Calculated properties

Formula  Case  Functional  Remark  Result
α-cristobalite SiO2(101) with 4.9 single silanols per nm²  reaction O-SiMe3* + H2O2 → O-SiMe2(OMe)* + H2O (oxidant's insertion; following O-H* + SiMe3(NMe2) → O-SiMe3* + HNMe2; the grafted Si is bonded to one O of the surface), 1.63 nm² cell  transition-state theory on HSE06-D3(BJ)//r²SCAN+rVV10  not checked against measurements  log10 of the rate of crossing the barrier in s⁻¹ (from the gas at 1 Torr, per free site, 100 °C) -15.7; log10 of the rate of crossing the barrier in s⁻¹ (from the gas at 1 Torr, per free site, 200 °C) -12.4; log10 of the rate of crossing the barrier in s⁻¹ (from the gas at 1 Torr, per free site, 300 °C) -10.2; log10 of the rate of crossing the barrier in s⁻¹ (from the gas at 1 Torr, per free site, 400 °C) -8.6; log10 of the rate constant of crossing the barrier in s⁻¹ (from the adsorbed state, 100 °C) -13.0; log10 of the rate constant of crossing the barrier in s⁻¹ (from the adsorbed state, 200 °C) -7.9
Si(111):H (1 H per top Si)  etch step (*Si)SiHCl2 + H2O(g) → *SiH + SiHCl2(OH)(g) (H2O breaking the last Si-Si back bond), simulation cell of 1.15 nm²  transition-state theory on r²SCAN+rVV10  this method missed its lab check on barriers  log10 of the rate of crossing the barrier in s⁻¹ (from the gas at 1 Torr, per free site, 25 °C) -18.1; log10 of the rate of crossing the barrier in s⁻¹ (from the gas at 1 Torr, per free site, 250 °C) -9.3; log10 of the rate of crossing the barrier in s⁻¹ (from the gas at 1 Torr, per free site, 600 °C) -4.5; log10 of the rate constant of crossing the barrier in s⁻¹ (from the adsorbed state, 25 °C) -12.7; log10 of the rate constant of crossing the barrier in s⁻¹ (from the adsorbed state, 250 °C) -2.9
clean Si0.5Ge0.5(001)-2×1, strained to the lattice of Si (−2.0%)  reaction SiH2Cl2(g) → SiHCl2* + H* (dissociative adsorption) at the two atoms of one dimer (bare Ge and bare Ge), 2.36 nm² cell  transition-state theory on rev-vdW-DF2//r²SCAN+rVV10  r2SCAN+rVV10 missed its lab check on barriers; one random arrangement of the alloy  log10 of the rate of crossing the barrier in s⁻¹ (from the gas at 1 Torr, per free site, 400 °C) -1.4; log10 of the rate of crossing the barrier in s⁻¹ (from the gas at 1 Torr, per free site, 600 °C) -0.7; log10 of the rate of crossing the barrier in s⁻¹ (from the gas at 1 Torr, per free site, 800 °C) -0.3; log10 of the rate of crossing the barrier in s⁻¹ (from the gas at 1 Torr, per free site, 1000 °C) 0.1; log10 of the rate constant of crossing the barrier in s⁻¹ (from the adsorbed state, 400 °C) 7.1; log10 of the rate constant of crossing the barrier in s⁻¹ (from the adsorbed state, 600 °C) 8.2